Task: estimate the r²SCAN result for BAs (F-43m) (in compression along [111], other stresses relaxed).
Answer: B-As bond length (most elongated or least shortened bond) under a compressive strain of 0% 2.072 Å, B-As bond length (most elongated or least shortened bond) under a compressive strain of 0.8% 2.071 Å, B-As bond length (most elongated or least shortened bond) under a compressive strain of 2% 2.068 Å, B-As bond length (most elongated or least shortened bond) under a compressive strain of 4% 2.063 Å, B-As bond length (most elongated or least shortened bond) under a compressive strain of 6% 2.060 Å and B-As bond length (most elongated or least shortened bond) under a compressive strain of 8% 2.056 Å